## epsilon-TiO, tantalum-on-titanium substitution (6-fold site), site fraction 1/18
DFT (PBEsol) results
density of states within about 0.4 eV of the Fermi energy: 0.414 states/eV per atom

## Mo3RuN4 (P-6m2)
v2-sregTM results
density of states within about 0.4 eV of the Fermi energy: 0.564 states/eV per atom

## Sn3GeSSe7 (Cm), Te substituting for Se (site 6 of 7), 1 in 21
MACE-MPA-0+D3(BJ) (machine-learned potential) results
substitutional energy: 0.5 eV

## KNiIrCl6 (P312), neutral interstitial hydrogen atom, pure-element reservoirs, 27-atom supercell
DFT (r2SCAN) results
defect formation enthalpy ΔHf: 1.1 eV

## BaSiF6 (Fm-3m), (110) surface plane, 9.0 Å thin film
HSE12+SOC results
valence band maximum below the vacuum level: 9.2 eV

## ordered ZnS0.6Se0.4 (Imm2), (100) surface plane, 7.7 Å thin film
DFT-LDA results
remark: doubtful: it includes the strain energy of another functional's geometry
surface energy γ: 0.7 J m-2

## Bi2FeAlO6 (R-3), Cd substituting for Fe, 1 in 4
DFT (PBEsol) results
remark: not the ground state
net μ_spin per cell: 14 Bohr magnetons
largest on-site spin moment: 3.590 Bohr magnetons

## perovskite CsCaH3
DFT (r2SCAN) results
directionally averaged hole effective mass (harmonic mean): 0.934 m_0
Hill shear modulus: 20.78 GPa
isotropic Young's modulus in the Voigt–Reuss–Hill (VRH) scheme: 48.82 GPa
elastic stiffness constant C11: 52.33 GPa
elastic stiffness constant C12: 11.33 GPa
elastic stiffness constant C44: 20.97 GPa